antipolar o-HfO2 (Pbca) containing 12.5% La and 6.25% Ge on a cation basis plus compensating V_O on 3.12% of the O sublattice, stress-free, one quasi-random Hf26La4Ge2O62 cell / r²SCAN+rVV10 / effective coordination number of La: 7.1 / mean bond length of La: 2.431 Å / effective coordination number of Hf: 6.5 / mean bond length of Hf: 2.124 Å / effective coordination number of Ge: 4.4 / mean bond length of Ge: 1.846 Å
antipolar o-Hf0.5Zr0.5O2 (Pbca) containing 6.25% La and 6.25% Ga on a cation basis plus compensating V_O on 3.12% of the O sublattice, stress-free, one quasi-random Hf14Zr14La2Ga2O62 cell / r²SCAN+rVV10 / effective coordination number of La: 6.8 / mean bond length of La: 2.412 Å / effective coordination number of Hf: 6.6 / mean bond length of Hf: 2.126 Å / effective coordination number of Zr: 6.5 / mean bond length of Zr: 2.140 Å
Hf0.5Zr0.5O2:La (6.25 cat%) in the monoclinic P21/c phase with compensating V_O on 1.56% of sites, clamped to the polar phase's (111) plane at +2% biaxial strain, in its own lowest orientation, one quasi-random Hf15Zr15La2O63 cell / r²SCAN+rVV10 / effective coordination number of La: 6.1 / mean bond length of La: 2.373 Å / effective coordination number of Hf: 6.6 / mean bond length of Hf: 2.126 Å / effective coordination number of Zr: 6.6 / mean bond length of Zr: 2.138 Å
monoclinic (P21/c) HfO2 with La on 12.5% of the cation sites, Ti on 6.25% of the cation sites and compensating vacancies on 3.12% of the O sites, stress-free, one quasi-random Hf26La4Ti2O62 cell / r²SCAN+rVV10 / effective coordination number of La: 6.3 / mean bond length of La: 2.386 Å / effective coordination number of Hf: 6.5 / mean bond length of Hf: 2.123 Å / effective coordination number of Ti: 5.3 / mean bond length of Ti: 1.967 Å
monoclinic (P21/c) Hf0.5Zr0.5O2 with La on 6.25% of the cation sites and Ta on 6.25% of the cation sites, clamped to the polar phase's (001) plane at -2% biaxial strain, in its own lowest orientation, one quasi-random Hf14Zr14La2Ta2O64 cell / r²SCAN+rVV10 / effective coordination number of La: 6.5 / mean bond length of La: 2.329 Å / effective coordination number of Hf: 6.5 / mean bond length of Hf: 2.109 Å / effective coordination number of Zr: 6.6 / mean bond length of Zr: 2.123 Å